Simulation summary

amorphous AlSiOxNy (Al:Si = 51:49, O:N = 63:37) / r²SCAN with HSE06's shift (remark: a learned potential made the glass) / calculated optical band gap Eg from the Tauc plot: 5.302 eV / n at 633 nm: 1.761
amorphous Si3N4, Ir on Si's site / HSE06 hybrid DFT (remark: this method missed its lab check in oxides; a learned potential made the glass) / σ[ε_vert(+1→0) − E_VBM] over sites: 0.30 eV / σ[ε_vert(0→-1) − E_VBM] over sites: 0.24 eV / σ[ε_vert(-1→0) − E_VBM] over sites: 0.25 eV / σ[ε_vert(-1→-2) − E_VBM] over sites: 0.71 eV / σ[ε_vert(-2→-1) − E_VBM] over sites: 0.43 eV / σ[ε_vert(-3→-2) − E_VBM] over sites: 0.53 eV